## Cu4HfY (space group No. 123)
r2SCAN meta-GGA results
remark: metallic, and in good metals electrons carry most of the heat
Wiedemann–Franz electronic thermal conductivity at 300 K: 32 W m⁻¹ K⁻¹
B/G ratio: 2.66
vl: 4.36 km/s
transverse wave speed cT: 2.18 km/s
average sound velocity: 2.45 km/s
θD: 289 K
amorphous limit of the lattice thermal conductivity: 0.76 W m⁻¹ K⁻¹

## CuMnSb2 (space group No. 164)
r2SCAN meta-GGA results
Mn spin moment magnitude (with SOC): 3.66 μB

## Nb2CuO6 (space group No. 2)
r2SCAN meta-GGA results
C45: 12.1 GPa
C46: -4.3 GPa
C56: -12.2 GPa

## GaRhTa (space group No. 187)
r2SCAN meta-GGA results
occupation n_4p per Ga atom: 2.4
Ga 4p-band center vs. EF (occupied states): -3.56 eV

## Sn6MgLa (space group No. 123)
r2SCAN meta-GGA results
mean net atomic charge of La from Bader analysis: 1.33 e
mean net atomic charge of Mg from Bader analysis: 1.51 e
mean net atomic charge of Sn from Bader analysis: -0.47 e

## Na2BeSiS4 (space group I-4)
r2SCAN meta-GGA results
enthalpy of formation: -1.17 eV atom⁻¹

## SnCd2As4 (space group No. 62)
r2SCAN+rVV10 results
hole eff. mass (a direction): 0.18 m0
hole mass parallel to the c-axis: 0.79 m0
effective mass of holes in the b direction: 0.98 m0

## C2H4N4S (space group P21/c)
r2SCAN+rVV10 results
enthalpy of formation: -0.13 eV atom⁻¹

## GaBaAsF (space group No. 129)
r2SCAN meta-GGA results
mean net atomic charge of Ba from Bader analysis: 1.57 e
mean net atomic charge of Ga from Bader analysis: 0.30 e
mean net atomic charge of As from Bader analysis: -1.00 e
mean net atomic charge of F from Bader analysis: -0.87 e

## Ti2Ni9Zn (space group P4/mmm)
r2SCAN meta-GGA results
magnitude of the Zn quadrupole coupling constant: 0.575 MHz
highest Zn NQR frequency: 0.172 MHz

## PdP3O9 (space group No. 9)
r2SCAN meta-GGA results
VBM offset between the two spin channels: 0.75 eV
absolute difference between majority- and minority-spin CBM energies: 0.42 eV

## WCrRhIr (space group Pmmm)
r2SCAN meta-GGA results
compression modulus: 284 GPa

## C12H16N3O2 (space group No. 15)
HSE06 hybrid DFT results
calculated minimum direct band gap: 2.93 eV

## Zn5CuZr (space group No. 123)
r2SCAN meta-GGA results
C11: 186 GPa
C12: 33.9 GPa
C13: 86.4 GPa
C33: 152 GPa
C44: 78.1 GPa
C66: 39.5 GPa

## CaNi6Ge4 (space group P-6m2)
r2SCAN meta-GGA results
free-carrier plasma frequency: 3.16 eV
root mean square (RMS) electron velocity on the Fermi surface: 3.39 ×10⁵ m/s
ρλ: 18.9 ×10⁻¹⁶ Ω m²
minimum unscreened plasma frequency: 2.85 eV
largest principal value of ωp: 3.71 eV
ρλ product along the best axis: 14.1 ×10⁻¹⁶ Ω m²

## RuLa2N3 (space group No. 71)
HSE06 hybrid DFT results
calculated minimum direct band gap: 0.83 eV